Computed values

With r2SCAN+rVV10, we obtain for rhombohedral SnIn6I8 in R-3, #148 a NN Sn–I separation of 3.15 angstrom and a NN In–I separation of 3.31 angstrom.

Calculations on YFeCo in P-6m2 with DFT (r2SCAN) yield a C11 of 199 GPa, a C12 of 114 GPa, a C13 of 50.5 GPa, a C33 of 166 GPa and a C44 of 50.6 GPa.